crystal & space group & functional & bulk elastic modulus [GPa] & measured \\
\hline
MgZnS$_2$ & P$\bar{4}$m2, No. 115 & r²SCAN+rVV10 & 70 & - \\
ScZrN & P$\bar{6}$m2, No. 187 & r2SCAN & 124 & - \\
AgBe3Cu5Ti & P4mm, No. 99 & r2SCAN & 141 & - \\
TiNb$_4$O$_5$ & R$\bar{3}$m, No. 166 & PBEsol & 254 & - \\
PdAu3Sb4 & P-3m1 & r2SCAN & 96 & - \\
hexagonal ReB$_2$ & P6$_3$/mmc, No. 194 & r2SCAN & 354 & bulk modulus 334 GPa \\
BiCuTeSe & R3m, No. 160 & PBEsol & 61 & - \\
SiC & P42/mnm & r2SCAN & 213 & SiC (β (cubic), F-43m): bulk modulus 210 GPa \\
CaCuAg5 & I-4m2 & PBEsol & 93 & - \\
wurtzite HgTe & - & r²SCAN+rVV10 & 43 & HgTe (F-43m): bulk modulus 45.5 GPa \\
MgCdTe$_2$ & I$\bar{4}$2d, No. 122 & r²SCAN+rVV10 & 40 & - \\
FeIrSb5Te & C2/m & PBEsol & 101 & - \\